crystal, system, functional, effective coordination number of Al, mean bond length at Al sites [Å], effective coordination number of Sc, mean bond length at Sc sites [Å], effective coordination number of Mg, mean bond length at Mg sites [Å]
rock-salt Al0.75Sc0.25N co-doped with 8.33 at.% Mg and 8.33 at.% Zr (cation basis), "zero external stress, random alloy modelled by one Al28Sc12Zr4Mg4N48 SQS", r2SCAN+rVV10, 5.8, 2.073, 5.9, 2.173, 5.9, 2.184